Calculated properties

Crystal; Space group; Theory; Formation energy from the elements [eV/atom]; observed
trigonal trimagnesium dibismuthide; -; PBEsol; -0.2; formation enthalpy -36.5 kcal/mol, or -0.317 eV/atom
BaCuSeF; #129; LDA; -2.1; -